Computed values

- WSe2, lattice Se atom given an initial recoil energy, 2H polytype, bonded to 3 W, 150-atom cell at 0 K, at r2SCAN+rVV10's lattice, kicked along [-1 0.24 0.76 0.03], 38° from pointing at a bonded neighbour, on a line that passes 1.0 Å from the Se atom 3.1 Å ahead, one trajectory after a recoil of 27.1 eV: HSE06 on r2SCAN geometries (remark: not checked against measurements) stored energy E_stored of the displacement damage after structural relaxation 6.91 eV
- α-cristobalite SiO2(101) with 4.9 single silanols per nm², reaction O-SiHCl2* + H2O → O-SiCl2(OH)* + H2 (co-reactant's ligand exchange; following O-H* + SiHCl3 → O-SiHCl2* + HCl; the grafted Si is bonded to one O of the surface), 1.63 nm² cell: HSE06-D3(BJ)//r2SCAN+rVV10 with a CCSD(T) cluster correction (remark: r2SCAN+rVV10 missed its lab check on barriers) E_a (from the adsorbed state) 1.60 eV, energy of the transition state with respect to the infinitely separated reactants 0.92 eV, E_a,rev (from adsorbed products) 2.15 eV
- amorphous Ga2O3 (a-Ga2O3), Ga atom (bonded to 4 O; 2.43 Å from the defect) at interstitial H (charge +1; as a hydroxyl; nearest metals Ga at 2.4 Å, Ga at 2.5 Å, Ga at 3.0 Å, Ga at 3.1 Å and Ga at 3.2 Å): r²SCAN (remark: such values missed their lab check; a learned potential made the glass; the sign means little, as η is near 1) ⁷¹Ga quadrupolar coupling constant C_Q -16.8 MHz, asymmetry η_Q of the quadrupole coupling tensor 0.95
- gaseous Y(OH)(OiPr)2, name: hydroxodiisopropoxoyttrium: binary-encounter-Bethe (BEB) theory on Hartree-Fock orbitals with an ωB97M-V threshold (remark: not checked against measurements) peak electron-impact TICS 25.1 Å², electron energy at which the ionization cross section peaks 81 eV
- Ga-doped Σ13 (431)[-111] symmetric tilt grain boundary in bcc Mo, substituting for Mo 1.7 Å from the boundary plane, one solute atom per 1.01 nm²: r²SCAN (remark: this method missed its lab check) solute segregation energy, referenced to a substitutional site in bulk Mo (negative values favour segregation) -0.19 eV
- amorphous phase of In-Ga-Zn-O with 1:4:1 cation stoichiometry, O atom (bonded to 3 Ga at 1.86 to 1.90 Å), defect-free, quenched sample 8: r2SCAN with semicore states (remark: such values missed their lab check; a learned potential made the glass) oxygen-17 quadrupolar coupling C_Q 4.83 MHz
- pseudomorphic Si0.75Ge0.25 on Si(001), Si atom (bonded to 3 Si at 2.35 to 2.49 Å; 2.1 Å from the defect's centre; 7.5 Å into the Si0.75Ge0.25 from the other interface) at a Si vacancy (charge 0; 7.6 Å into the Si0.75Ge0.25 from the interface) in a stack: r2SCAN ΔSCF on HSE06 geometries (remark: atoms' shifts narrowly missed their lab check; one small model of the interface; the frozen core made Si's shifts 12% too large in test molecules) Si 2p chemical shift relative to the same atom in the absence of the defect -0.12 eV
- transition state of the gas-phase oxidative addition Rh(acac) + H2S → RhH(acac)(SH), triplet path; acac: acetylacetonate: ωB97X-D3(BJ) length of the S-H bond being cleaved 1.74 Å, MBO(S–H) for the breaking bond 0.42, r(Rh–S) for the bond being formed 2.23 Å, Mayer bond order of the forming Rh-S bond 0.97, r(Rh–H) for the bond being formed 1.61 Å, Mayer bond order of the forming Rh-H bond 0.61
- interstitial H near the interface of pseudomorphic Ge on Si(001), 5.8 Å into the Ge from interface 1, bonded to 2 Ge at charge +1, bonded to 1 Ge at charge -1: r²SCAN (remark: one site in one model; shallow levels aren't counted) Fermi-level-independent charge state within the band gap of Ge -1 e
- baddeleyite (ZrO2), Ti–F complex (Ti_Zr–F_i), charge -1, atom: F with 3 Zr at 2.22 to 2.34 Å and 6 O at 2.29 to 2.63 Å, part of the defect: HSE06 ΔSCF on r2SCAN geometries (remark: such values missed their lab check, which had only other elements) ΔE_B(F 1s) relative to F_O (q = +1) -1.86 eV
- a-Si3N4 (4.3 F nm⁻², 4.3 NH nm⁻²), etch step (*N)2SiF2 + H(g) → (*N)SiF2• + *NH (H• breaking the Si-N back bond, from the N side; once the site has reacted with 1 HF), at a site with one Si that starts bonded to F at 1.58, F at 1.58, N at 1.72 and N at 1.74 Å, whose 1.74 Å bond breaks, 1.16 nm² cell: r2SCAN+rVV10 (remark: not checked against measurements; one patch of a glass that a learned potential made; one site of one small amorphous model; the surface is metastable, as it has a lower form) energy of adsorption before reaction (negative = favourable) -0.12 eV, ΔE_r for the best of the sites examined (separated reactants to product) -0.47 eV
- Nb3Al [Pm-3n], free-standing 0.63 nm diameter [111] nanowire, 16 atoms per repeat, as Al4Nb12: RPBE on rescaled r2SCAN geometries (remark: partly reconstructed from the ideal cut; functionals differ widely on its moments; its moments gain little, and may vanish with more k-points) highest atom-resolved magnetic moment 0.00 Bohr magnetons
- polar Pca2₁ ZrO2 with cation-site fractions of 6.25% Y and 3.12% Mo, stress-free, one quasi-random Zr29Y2MoO64 cell, uniform polarization reversal with the polar and spacer layers swapping roles: PBEsol (remark: not checked against measurements) polarisation switching barrier 30.5 meV per formula unit, energy of the switched state referenced to the as-built state, dopants staying on the same sites 1.2 meV per formula unit, c-axis spontaneous polarization, half the polarization change on switching 53.4 μC/cm2
- amorphous phase of In-Ga-Zn-O with 2:3:1 cation stoichiometry, Zn atom (with a share of the trapped electrons; neighbours O at 1.97, 2.00 and 2.10 Å; nearest metal In at 2.54 Å; 1.42 Å from the defect) at an O vacancy (charge 0; the missing O was bonded to 2 In, 1 Ga and 1 Zn; nearest metals Zn at 1.4 Å, In at 1.8 Å, In at 2.3 Å, Ga at 2.7 Å and Ga at 3.8 Å): LAK ΔSCF on r2SCAN geometries (remark: not checked against measurements; a learned potential made the glass) Zn 2p core-level binding energy shift relative to the Zn average in the defect-free film 0.31 eV
- the reaction Ir(CH3C(O)CHC(CH2)O)(CO)2* → Ir(CO)2* + CH3C(O)CHC(CH2)O* on Ir(100): rev-vdW-DF2 (remark: this method puts whole depositions too far uphill) reaction energy at infinite separation of the adsorbed species -0.32 eV
- clean (100) surface of TiN, reaction N2H4 → NHNH2* + H* (dissociative adsorption), 1.16 nm² cell: r2SCAN+rVV10 (remark: this method missed its lab check on barriers; its electronic state is in doubt) activation barrier from the adsorbed state 0.70 eV, TS energy vs. separated reactants -0.50 eV, reverse reaction barrier 0.04 eV
- rhombohedral Ni2AuSn4 [R-3m]: RPBE (remark: not checked against measurements) product of bulk resistivity and electron mean free path for current along a, with constant mean free path 10.9 ×10⁻¹⁶ Ω m², ρλ along the c axis at constant λ 21.5 ×10⁻¹⁶ Ω m², (ρ₀λ)_avg, average over transport directions, constant mean free path 13.1 ×10⁻¹⁶ Ω m²
- arsenic vacancy near the Al2O3/In0.5Ga0.5As(110) interface, 5.0 Å into the In0.5Ga0.5As from interface 1, the upper (110) face of In0.5Ga0.5As against Al2O3, at a site bonded to 2 Ga + 2 In: TASK (remark: one site in one model; includes a wider rearrangement of the stack; the same calculation in HSE06 missed its lab check) effective correlation energy U (negative for negative-U behavior), charge state 0 -0.54 eV
- monoclinic InGaZnO4 [P2/m], O–O complex (O_i–O_i), with its cations ordered, net spin 1 μB at charge +1 and 0 μB at charge 0: HSE06 (remark: one charge is never the lowest (negative U); the pair isn't bound at some charges; one vibration describes it poorly; from an extrapolated curve; such values missed their lab check) Huang–Rhys factor S for relaxation in charge state +1 from the geometry of charge state 0 45
- WCl6 adsorbed on the I-precovered (4.8 nm⁻²), Si-terminated (112) surface of tetragonal WSi2, 1.24 nm² cell: r2SCAN+rVV10//rev-vdW-DF2 (remark: the same calculation in rev-vdW-DF2 missed its lab check on clean surfaces; the layer rearranges into a higher form than its reference, and a lower one may exist; an adsorbed state may be short-lived; it binds differently on the clean surface) change in adsorbate binding energy from the clean surface (positive = weakened, negative = strengthened) 2.21 eV
- Mn replacing Si at the Σ3 (112)[1-10] symmetrical tilt grain boundary in C1 CoSi2, substituting for Si 2.1 Å from the boundary plane, one solute atom per 1.04 nm²: r²SCAN (remark: not checked against measurements) segregation energy E_seg (zero: solute substituting in bulk CoSi2, negative: bound) -0.30 eV
- alpha-As2Se3, Rh on the As site (RhAs), on the 4e site with 3 Se neighbours at a mean 2.42 Å, with the pure elements as reservoirs: rev-vdW-DF2 with HSE06 band edges (remark: not checked against measurements) defect formation energy with E_F halfway between the VBM and CBM 0.59 eV, stable charge state q at midgap E_F 0.00 e
- gas-phase dissociation W(O)Et4 → W(O)Et3 + C2H5: PBE0-D3(BJ)//ωB97X-D3(BJ) (remark: not checked against measurements) bond strength (BDE, 0 K) 1.72 eV
- pristine Co(0001), surface Co atom (bonded to 9 Co, and to 2 C of the adsorbate; 0.1 Å above the adsorbate-free surface's top heavy atom; one of 3 alike) beside intact adsorbed thiophene, coverage 1.19 per nm²: RPBE ΔSCF on r2SCAN+rVV10 geometries (remark: its lab check passed, but had no case like this; its calibration, in a metal, may not carry over; at best metastable, as a reacted form is lower; about the mean of a spin-split line) E_B(Co 2p3/2) (E_F = 0, calibrated to one experimental line) 778.24 eV
- bare RuAl(110), ordered monolayer of the amine C12H27N (R-NH2 → RNH2*, R = dodecyl), 5.32 molecules per nm², 2 per cell: rev-vdW-DF2 (remark: r2SCAN+rVV10's magnetism here may be an artefact) number of gauche defects in the chains 0 per cell, mean count of surface attachment bonds 1 per molecule, mean bonding distance between nitrogen in the molecule and ruthenium in the surface 2.27 Å
- amorphous Ga-Zn oxide (Ga:Zn = 2:1), O atom (of a hydroxyl; neighbours Zn at 2.03 Å (which has 4 O), Ga at 2.09 Å (5 O), Zn at 2.09 Å (4 O); H at 0.973 Å; 0.97 Å from the defect) at interstitial H (charge +1; as a hydroxyl; nearest metals Ga at 2.3 Å, Zn at 2.5 Å, Zn at 2.5 Å, Ga at 2.9 Å and Ga at 3.1 Å), 1 eV broadening, energy scale calibrated to ZnO's measured peak: LAK with a full core hole on r2SCAN geometries (remark: such values missed their lab check; a learned potential made the glass) photon energy at which the O K-edge absorption cross section first reaches 0.25 Mb 533.49 eV, center of gravity of the O K-edge absorption from 528 to 548 eV 539.39 eV, O K-edge NEXAFS peak position (1st of 3) 536.2 eV, O K-edge XAS peak position (peak 2 of 3) 539.7 eV, energy of the 3rd of 3 peaks in the O K-edge XAS spectrum 545.4 eV
- SiH2I2 adsorbed on Si-terminated NbSi2(10-12) precovered with 6.5 Br per nm², 1.53 nm² cell: RPBE//rev-vdW-DF2 (remark: the same calculation in rev-vdW-DF2 missed its lab check on clean surfaces; the surface itself rearranges; an adsorbate has partly split; an adsorbed state may be short-lived; it may split as it lands; it binds differently on the clean surface) change in adsorbate binding energy from the clean surface (positive = weakened, negative = strengthened) 0.65 eV
- elementary step Rh(CH2CHCH2)3* → Rh(CH2CHCH2)2* + CH2CHCH2* on Rh(211) at an O precoverage of 7.9 nm⁻², 1.78 nm² cell: optB88-vdW//rev-vdW-DF2 (remark: the same calculation in rev-vdW-DF2 missed its lab check on clean surfaces' barriers; it binds differently on the clean surface; the clean surface's value is doubtful) transition-state energy relative to that on the clean surface, both referenced to the gas phase 2.25 eV
- a single Ni adatom at a close-packed step of Al(100): RPBE (remark: the same calculation in r2SCAN+rVV10 missed its lab check on barriers; the adatom is metastable, as it's lower once it enters or rearranges the surface; it may sink or react before it hops) activation energy for adatom hopping on the upper terrace 1.518 eV, hopping activation energy along the base of the step 0.750 eV, step-descent barrier by hopping, from the upper step edge 0.628 eV, E_ES (hopping), descent saddle relative to terrace saddle -0.837 eV, E_ex for descent of the step (from the upper edge) 0.486 eV, Ehrlich–Schwoebel barrier for exchange (step-descent saddle energy minus terrace saddle energy) -0.979 eV
- gaseous AlH(OMe), name: hydrido(methoxo)aluminium: binary-encounter-Bethe (BEB) theory on G0W0 levels//ωB97X-D3(BJ) (remark: not checked against measurements) σ_ion (total, electron impact, 70 eV) 8.58 Å², σ_ion (total, electron impact, 100 eV) 8.22 Å², σ_ion (total, electron impact, 200 eV) 6.41 Å², σ_ion (total, electron impact, 500 eV) 3.72 Å², σ_ion (total, electron impact, 1000 eV) 2.24 Å²
- MoN [Pnma], He trapped at a vacancy of N: r²SCAN (remark: not checked against measurements) log₁₀ c_v for 50% He trapping at 100 °C (c_v in vacancies per host atom) -10.6, log₁₀ c_v for 50% He trapping at 400 °C (c_v in vacancies per host atom) -6.4, log₁₀ c_v for 50% He trapping at 800 °C (c_v in vacancies per host atom) -4.4
- gas-phase dissociative ionization e⁻ + Zr(OMe)4(NHMe2) → Zr(OMe)3(NHMe2)⁺ + OCH3 + 2 e⁻: PBE0-D3(BJ)//ωB97X-D3(BJ) (remark: not checked against measurements) 0 K thermochemical threshold energy 8.75 eV